[SCAN] CaYPd4In2 (No. 187) (remark: doubtful: it includes the strain energy of another functional's geometry): heat of formation = -0.83 eV/atom
[MACE-MPA-0 (machine-learned potential)] BaSnS3 (No. 167): heat of formation = -1.00 eV/atom
[SOGGA11] SnPb3STe3 (No. 25): heat of formation = -0.41 eV/atom
[WC] Ru2Ni (I4/mmm): heat of formation = 0.14 eV/atom
[r²SCAN] BeCdHgZnS4 (Pm): heat of formation = -0.77 eV/atom
[PBEsol] BaCaGeBi (No. 47): heat of formation = -0.57 eV/atom
[PBEsol] Nb6NiPt (Pm-3): heat of formation = -0.25 eV/atom
[HSE06] NbMo3CN3 (No. 156) (remark: doubtful: it includes the strain energy of another functional's geometry): heat of formation = -0.54 eV/atom
[LDA] CrCuSe4 (No. 10) (remark: doubtful: it includes the strain energy of another functional's geometry): heat of formation = -0.17 eV/atom
[optB88-vdW] Rh2Ni4In2BC (I4/mmm) (remark: doubtful: it includes the strain energy of another functional's geometry): heat of formation = -0.13 eV/atom
[LDA] In3AlNSb3 (No. 8) (remark: doubtful: it includes the strain energy of another functional's geometry): heat of formation = -0.12 eV/atom
[LDA] Hf2N2Se (No. 71) (remark: doubtful: it includes the strain energy of another functional's geometry): heat of formation = -1.84 eV/atom